DFT results

Within PBEsol, YSn3 (Pm-3m) (on the lattice of USn3) is found to have an electronic density of states near the Fermi level (within about 0.2 eV) of 0.530 states/eV per atom, an avg. Fermi velocity v$_{F}$ of 7.462 10⁵ m/s, a Voigt–Reuss–Hill shear modulus of 28.26 GPa, a modulus of elasticity (Hill average) of 76.54 GPa, an elastic tensor component C$_{11}$ of 106.5 GPa and an elastic tensor component C$_{12}$ of 77.89 GPa.